- In5Ga3Se5S3 (P1), neutral Ga vacancy (site 1 of 3), 32-atom cell: PBE+D3(BJ) (remark: doubtful: the moment doesn't fit the electron count, so bands are partly filled on this k-mesh) net spin magnetic moment per cell 0.555 Bohr magnetons, maximum local spin moment 0.028 Bohr magnetons